Computed values

trigonal In3Ag2Co2Sb3 [P3m1] was studied in r²SCAN, where its unit-cell edge length a equals 4.200 Å, its unit-cell parameter c equals 13.94 Å, its mass density equals 8.140 g/cm³, its mean nearest-neighbour (NN) spacing equals 2.670 Å, its minimum first-shell coordination distance d_min of Ag equals 2.680 Å and its longest Ag–neighbour distance in the first coordination sphere equals 3.375 Å.